First-principles data

Ac2 O7 U2 (No. 227) by r2SCAN+U => magnetic moment 0.00 μB/atom
Ni2 O5 P1 (No. 141) by r2SCAN+U => magnetic moment 0.38 μB/atom
Ba7Pd2Ag2 (Imm2) by DFT (r2SCAN) => magnetic moment 0.07 μB/atom
Cr1 K2 S6 Sb2 (No. 12) by r2SCAN+rVV10 => magnetic moment 0.20 μB/atom